Q: What does PBEsol ΔSCF on r2SCAN+rVV10 geometries give for a Hf atom (in C6H17HfN3; bonded to 3 N and C, and to 2 O of the surface) of the adsorbed product of the step O-Hf(NMe2)3* + O → O-Hf(NMe2)2(NMeCH2)* + OH (earlier: Hf(NMe2)4 binds at O-H and loses NMe2 as HNMe2) on hydroxylated monoclinic HfO2(-111), with 2.3 terminal OH and 2.3 bridging OH per nm² (coverage 0.76 per nm²) (remark: its lab check passed, but had no case like this; its calibration, in a metal, may not carry over; the product may have lower forms; less sure for a transition metal in a compound)?
A: The Hf 4f7/2 core-level binding energy (CLBE, from the surface's pre-adsorption vacuum level, aligned to one measured peak) is 20.27 eV.